Compound  Case  Functional  Remark  Result
SiO2(101) (α-cristobalite, single SiOH: 4.9 nm⁻²)  O atom (bonded to C and Hf; accepting an H bond from O; one of 4 alike) of intact adsorbed Hf(OMe)4, surface concentration Γ = 0.61 nm⁻²  HSE06 ΔSCF on r2SCAN+rVV10 geometries  its lab check passed, but had no case like this  O 1s XPS peak position on a binding-energy scale zeroed at the adsorbate-free surface's vacuum level and calibrated with one measured line 536.60 eV; ΔE_B(O 1s) relative to the substrate line -1.35 eV
hydroxylated (-111) face of monoclinic-phase HfO2 bearing 2.3 terminal and 2.3 bridging OH groups per square nanometer  surface O atom (bonded to 3 Hf, and to W of the adsorbate; 1.1 Å below the adsorbate-free surface's top heavy atom) beside the adsorbed product of the step O-H* + WF6 → O-WF5* + HF, surface concentration Γ = 0.76 nm⁻²  r2SCAN ΔSCF on r2SCAN+rVV10 geometries  its lab check passed, but had no case like this; the product may have lower forms  O 1s XPS peak position on a binding-energy scale zeroed at the adsorbate-free surface's vacuum level and calibrated with one measured line 536.13 eV; ΔE_B(O 1s) relative to the substrate line 0.93 eV; O 1s initial-state shift vs. the substrate line 0.75 eV; ΔBE_final(O 1s) vs. substrate peak 0.18 eV